First-principles data

PBEsol+DMFT predicts that a neutral Cu vacancy (site 2 of 3) in RuCu3Al4 [P4/mmm] (32-atom cell) has a largest long-lived d-shell local moment in the paramagnetic state of 0.095 Bohr magnetons and a largest instantaneous d-shell magnetic moment of 1.337 Bohr magnetons.
DFT-PBEsol gives RuRh3Co5 [Fmm2] a ΔHf of 0.1 eV atom⁻¹.
r²SCAN+SOC predicts that Al₈CaSr₃ [Cm, monoclinic] has an average DOS within approximately ±0.4 eV of the Fermi level of 0.462 states/eV per atom.
OFR2 predicts that Rh substituting for Co (Rh_Co) (6-fold site) in Al₅Co₂ [P6₃/mmc, hexagonal] (substituted fraction x = 1/8) (remark: doubtful: it includes the strain energy of another functional's geometry) has an energy of substitution of -0.6 eV.